Calculated properties

With G0W0@r2SCAN (with r2SCAN's spin-orbit coupling added), we obtain for Sr8K2Te9 (#10) a calculated min. direct gap (G0W0, incl. SOC) of 2.40 eV and a smallest vertical gap minus band gap by single-shot GW including spin-orbit effects of 0.00 eV.
Calculations on Ca2AlNbO6 (R-3) with G0W0@r2SCAN (with r2SCAN's spin-orbit coupling added) yield a calculated min. direct gap (G0W0, incl. SOC) of 5.75 eV and a smallest vertical gap minus band gap by single-shot GW including spin-orbit effects of 0.10 eV.
Calculations on Sn3TiO8 (#25) with G0W0@r2SCAN (with r2SCAN's spin-orbit coupling added) yield a calculated min. direct gap (G0W0, incl. SOC) of 3.89 eV and a smallest vertical gap minus band gap by single-shot GW including spin-orbit effects of 0.00 eV.
With G0W0@r2SCAN (with r2SCAN's spin-orbit coupling added), we obtain for CaY2Th4Se12 (P-31m) a calculated min. direct gap (G0W0, incl. SOC) of 3.59 eV and a smallest vertical gap minus band gap by single-shot GW including spin-orbit effects of 0.18 eV.
Calculations on GaSe2 (P-1) with G0W0@r2SCAN (with r2SCAN's spin-orbit coupling added) yield a calculated min. direct gap (G0W0, incl. SOC) of 1.82 eV and a smallest vertical gap minus band gap by single-shot GW including spin-orbit effects of 0.00 eV.
With G0W0@r2SCAN (with r2SCAN's spin-orbit coupling added), we obtain for As2Te3 (Cm) a calculated min. direct gap (G0W0, incl. SOC) of 0.74 eV and a smallest vertical gap minus band gap by single-shot GW including spin-orbit effects of 0.17 eV.
Calculations on hexagonal yttrium(III) oxide (#164) with G0W0@r2SCAN (with r2SCAN's spin-orbit coupling added) yield a calculated min. direct gap (G0W0, incl. SOC) of 6.51 eV and a smallest vertical gap minus band gap by single-shot GW including spin-orbit effects of 0.18 eV.
Calculations on BeZnO2 (#29) with G0W0@r2SCAN (with r2SCAN's spin-orbit coupling added) yield a calculated min. direct gap (G0W0, incl. SOC) of 5.56 eV and a smallest vertical gap minus band gap by single-shot GW including spin-orbit effects of 0.00 eV.